Calculated properties

Within transition-state theory with Eckart tunneling on CCSD(T)//ωB97X-D3(BJ), the homogeneous gas reaction in which RhCl(PF₃) oxidatively adds CH₃OH to afford RhH(CH₃O)Cl(PF₃) (remark: the same calculation in ωB97M-V missed its lab check on rates; needs a change of spin, so may be far slower; another path, which needs no crossing of spins, may set the rate; may be far slower at low pressure; its basis overbinds saddles with such heavy atoms, so the barrier is probably too low) is found to have a base-10 logarithm of the bimolecular rate constant in cm³ molecule⁻¹ s⁻¹ for the singlet path at 100 °C in the high-pressure limit of -13.7, a base-10 logarithm of the bimolecular rate constant in cm³ molecule⁻¹ s⁻¹ for the singlet path at 200 °C in the high-pressure limit of -14.0, a base-10 logarithm of the bimolecular rate constant in cm³ molecule⁻¹ s⁻¹ for the singlet path at 300 °C in the high-pressure limit of -14.1 and a base-10 logarithm of the bimolecular rate constant in cm³ molecule⁻¹ s⁻¹ for the singlet path at 400 °C in the high-pressure limit of -14.1.
Within r²SCAN with semicore states, an O atom (bonded to 4 In at 2.10 to 2.54 Å) in amorphous indium zinc oxide with an atomic In:Zn ratio of 5:1 (pristine structure from quench run 4) (remark: such values missed their lab check; a learned potential made the glass) is found to have a C_Q(¹⁷O) of -2.29 MHz.